Computed values

When rhombohedral ZnAl2SnO6 (R3, #146) is calculated with HSE06, the computed largest energy gap near the Fermi level is 4.556 eV and the computed energy gap between occupied and unoccupied states is 4.556 eV.